{"compound": "KNdGeS4", "space_group": "P21, No. 4", "method": "r2SCAN and r2SCAN+rVV10", "static k value": 9.5}
{"compound": "AgZrO(PO4)", "space_group": "C2/c, No. 15", "method": "DFT-r2SCAN", "static k value": 20.6}
{"compound": "SnMoO4", "space_group": "Cmmm, No. 65", "method": "r2SCAN+U and HSE06", "static k value": 15.2}
{"compound": "Lu6WO12", "space_group": "R-3, No. 148", "method": "DFT-r2SCAN", "static k value": 23.7}
{"compound": "IrP2", "space_group": "P21/c", "method": "DFT-r2SCAN", "static k value": 20.3}
{"compound": "KBe2B3O7", "space_group": "C2/c, No. 15", "method": "DFT-r2SCAN", "static k value": 4.9}
{"compound": "Bi2MgF12", "space_group": "P-1, No. 2", "method": "r2SCAN and r2SCAN+rVV10", "static k value": 5.7}
{"compound": "CaAg2ZnF8", "space_group": "P-1, No. 2", "method": "r2SCAN and HSE06", "static k value": 7.3}
{"compound": "CsTbS2", "space_group": "P63/mmc, No. 194", "method": "r2SCAN and r2SCAN+rVV10", "static k value": 11.5}
{"compound": "CsBaVS4", "space_group": "Pnma, No. 62", "method": "r2SCAN and r2SCAN+rVV10", "static k value": 9.6}
{"compound": "ScVCo2Sb2", "space_group": "Pmn21, No. 31", "method": "DFT-r2SCAN", "static k value": 30.9}
{"compound": "cobaltite (cobalt arsenide sulfide)", "method": "DFT-r2SCAN", "static k value": 22.6}
{"compound": "AgSbSeS", "space_group": "R3m, No. 160", "method": "r2SCAN and r2SCAN+rVV10", "static k value": 17.4}
{"compound": "Sc2Hf2O7", "space_group": "C2/m, No. 12", "method": "DFT-r2SCAN", "static k value": 13.7}
{"compound": "Ba2AgSb", "space_group": "Fm-3m, No. 225", "method": "r2SCAN and r2SCAN+rVV10", "static k value": 34.4}
{"compound": "K3TaSe4", "space_group": "Pnma, No. 62", "method": "r2SCAN and r2SCAN+rVV10", "static k value": 8.0}
{"compound": "LiMnVF6", "space_group": "P42nm", "method": "PBEsol+U", "static k value": 8.0}
{"compound": "barium ditelluride", "space_group": "I4/mcm, No. 140", "method": "r2SCAN and r2SCAN+rVV10", "static k value": 11.0}
{"compound": "CuMgInTe3", "space_group": "Cm, No. 8", "method": "r2SCAN and r2SCAN+rVV10", "static k value": 10.7}
{"compound": "rubidium pentafluoroantimonate(III)", "space_group": "Cmcm, No. 63", "method": "DFT-r2SCAN", "static k value": 6.9}
{"compound": "Cu2InGaTe4", "space_group": "I-4, No. 82", "method": "r2SCAN and r2SCAN+rVV10", "static k value": 13.6}
{"compound": "AgAlSi2O6", "space_group": "C2/c", "method": "DFT-r2SCAN", "static k value": 6.3}
{"compound": "anti-Ruddlesden–Popper Ca4As2O", "method": "DFT-r2SCAN", "static k value": 23.2}
{"compound": "type-II clathrate germanium", "space_group": "Fd-3m, No. 227", "method": "DFT-r2SCAN", "static k value": 11.6, "experiment": "Ge (phase not stated): static permittivity = 16 (at 3 GHz)"}
{"compound": "alpha-sodium dodecaborate", "method": "DFT-r2SCAN", "static k value": 4.4}
{"compound": "Al2TiCl8", "space_group": "C2/c, No. 15", "method": "r2SCAN+U+rVV10 and HSE06", "static k value": 3.9}
{"compound": "Gd3OsO7", "space_group": "Amm2", "method": "r2SCAN and HSE06", "static k value": 28.0}
{"compound": "CuScOTe", "space_group": "P4/nmm, No. 129", "method": "DFT-r2SCAN", "static k value": 31.6}
{"compound": "CuZnNiF6", "space_group": "P42nm, No. 102", "method": "r2SCAN+U and HSE06", "static k value": 6.1}
{"compound": "tungsten dinitride", "space_group": "Fd-3m, No. 227", "method": "DFT-r2SCAN", "static k value": 23.9}
{"compound": "gadolinium chromate(V)", "space_group": "I4122, No. 98", "method": "r2SCAN+U and HSE06", "static k value": 13.7}
{"compound": "LiAlB2O5", "space_group": "C2/c, No. 15", "method": "DFT-r2SCAN", "static k value": 4.7}